DFT results

formula; symmetry; functional; remark; formation energy [eV atom⁻¹]
CaMgS2; Cmcm; PET-MAD-S 1.6 (machine-learned potential); -; -2.01
PbGaAlS4; P4/nbm; r2SCAN+rVV10+SOC; -; -0.98
Ti6Sc2O; P-3m1; HSE; -; -0.61
Sr3LaFe4C4; I4mm; MACE-MPA-0 (machine-learned potential); -; -0.10
MgTiAuPt; F-43m; HSE; doubtful: it includes the strain energy of another functional's geometry; -0.70
HfMoSe3Te; P3m1; TM; doubtful: it includes the strain energy of another functional's geometry; -0.76
SrAl2Bi2; P63/mmc; r²SCAN; -; -0.37
Cs2K2AgAuSb2; P-1; rev-vdW-DF2; -; -0.46